DFT results

α-CsCl (Pm-3m), Se substituting for Cl, 1 in 16 by MACE-MPA-0 (machine-learned potential) -> ΔE_sub 3.01 eV
monoclinic ordered Mg0.5Zn0.5SiN2 (P21, #4), S_N (site 2 of 4), 1 out of 16 by r²SCAN -> ΔE_sub 3.89 eV
pyrite-type palladium diselenide, I_Se, 1 out of 16 by LDA (remark: doubtful: it includes the strain energy of another functional's geometry) -> ΔE_sub -0.13 eV
orthorhombic ordered Hf0.25Ti0.75Si2 (C222, #21), substitutional vanadium impurity at the titanium site (site 2 of 2), 1 out of 6 by LDA -> ΔE_sub 0.42 eV
monoclinic Ge2SiN4 (Cc, #9), Ga_Ge (site 1 of 2), 1 out of 8 by MACE-MPA-0 (machine-learned potential) -> ΔE_sub 0.04 eV
B2 NiGa, Li_Ni, 1 out of 16 by r²SCAN -> ΔE_sub 0.16 eV
rhombohedral PtNiCuAl3 (R3m, #160), Ge_Ni, 1 out of 4 by GGA-PBEsol -> ΔE_sub -0.85 eV
hexagonal Mo3InTe3 (P63/m, #176), Pb_In, 1 out of 4 by GGA-PBEsol -> ΔE_sub 0.48 eV
fluorite-type CoSi2 (Fm-3m), Ni substituting for Co, 1 in 8 by MACE-MPA-0 (machine-learned potential) -> ΔE_sub 0.15 eV
rhombohedral barium titanate, substitutional vanadium impurity at the titanium site, +1% biaxial strain in the (0001) plane, 1/7 doping by GGA-PBEsol -> ΔE_sub 2.52 eV
rhombohedral ordered In0.5Al0.5P0.5Sb0.5 (R3m, #160), Ge_P, 1 out of 7 by LDA (remark: doubtful) -> ΔE_sub 1.28 eV
GaP (gallium phosphide), Se_P, 1 out of 16 by PBE+D3(BJ) -> ΔE_sub 0.82 eV
Ga2Al5As5Sb2 (Cm), Be substituting for Al (site 1 of 5), 1 in 15 by PBEsol+D3(BJ) (remark: doubtful: it includes the strain energy of another functional's geometry) -> ΔE_sub 0.78 eV
trigonal In2AlAsSb2 (P3m1, #156), Sn_Sb (next to 1 Al and 3 In), 1 out of 8 by GGA-PBEsol (remark: doubtful) -> ΔE_sub 0.60 eV
monoclinic SnSi5Ge5C (Pm, #6), Al_Si (site 1 of 5), 1 out of 10 by GGA-PBEsol -> ΔE_sub -0.97 eV
Pb2SnS3 (P-3m1), Bi substituting for Pb, 1 in 8 by rSCAN (remark: doubtful: it includes the strain energy of another functional's geometry) -> ΔE_sub 1.26 eV
ilmenite-type manganese metastannate (R-3, #148), Nb_Sn, 1 out of 8 by r²SCAN+rVV10 -> ΔE_sub -2.10 eV
ScAlO3 (R32), Zn substituting for Al, 1 in 8 by GGA-PBE -> ΔE_sub 5.65 eV
rhombohedral K4HgP2 (R-3m, #166), Na_K (10-fold site), 1 out of 16 by MACE-MPA-0 (machine-learned potential) -> ΔE_sub 0.24 eV
TaNb3N4 (P-6m2), C substituting for N (next to 6 Nb), 1 in 16 by GGA-PBEsol -> ΔE_sub 1.93 eV
monoclinic ordered Ga0.2Al0.8Sb (Cm, #8), Hg_Al (site 1 of 2), 1 out of 12 by SevenNet-0+D3(BJ) (machine-learned potential) -> ΔE_sub 0.39 eV
orthorhombic Na2Pt (Cmcm, #63), Au_Pt, +1.5% biaxial strain in the (10-10) plane, 1/8 doping by optB88-vdW (remark: doubtful: it includes the strain energy of another functional's geometry) -> ΔE_sub -0.71 eV
half-Heusler VCoSb, W_V, 1 out of 8 by vdW-DF-cx (remark: doubtful: it includes the strain energy of another functional's geometry) -> ΔE_sub 1.43 eV
tetragonal BaCu2Se2 (I4/mmm, #139), Br_Se, 1 out of 10 by PBE+D3 (remark: doubtful: it includes the strain energy of another functional's geometry) -> ΔE_sub 0.61 eV
rhombohedral ordered Ge1.5Si1.5N4 (R-3m, #166), C_N (next to 3 Ge and 1 Si), 1 out of 16 by MACE-MPA-0 (machine-learned potential) -> ΔE_sub 2.71 eV
rhombohedral InAlO3 (R3c, #161), Zn_In, 1 out of 8 by GGA-PBEsol -> ΔE_sub 2.27 eV
GeSi3O8 (Immm), Ag substituting for Si (site 1 of 2), 1 in 9 by PW91 (remark: doubtful: it includes the strain energy of another functional's geometry) -> ΔE_sub 9.93 eV
Sr2ZnMoO6 (I4/m), W substituting for Mo, 1 in 4 by GGA-PBEsol -> ΔE_sub -1.04 eV
Cu2AlGaO4 (P-3m1), Zn substituting for Cu, 1 in 8 by GGA-PBE -> ΔE_sub 0.53 eV
trigonal ordered W0.25Mo0.75STe (P3m1, #156), P_S (site 3 of 4), 1 out of 16 by LDA (remark: doubtful: it includes the strain energy of another functional's geometry) -> ΔE_sub 1.61 eV
InGaZnO4 (R3m), Cd substituting for Ga, 1 in 4 by LDA (remark: doubtful: it includes the strain energy of another functional's geometry) -> ΔE_sub 4.02 eV
LaRu4P12 (Im-3), Co substituting for Ru, 1 in 8 by SevenNet-0 (machine-learned potential) -> ΔE_sub 0.33 eV